DFT results

When C4SiGe3 in R3m is calculated with r2SCAN meta-GGA, the DOS within ~0.2 eV of E_F is 0.159 states/eV per atom.

We ran GGA-PBEsol on Zr8Pt2CuNi in I4/mmm and found that its DOS within ~0.4 eV of E_F is 0.756 states/eV per atom, its Voigt–Reuss–Hill shear modulus is 48.16 GPa, its polycrystalline Young's modulus (Hill) is 129.2 GPa, its maximum zone-centre phonon frequency ω_max of the modelled cell is 227.4 1/cm, its E_mix (ref. Zr4PtCu and Zr4PtNi, both P4/mmm) is 5.664 meV per atom and its Hill-averaged Poisson ratio is 0.342.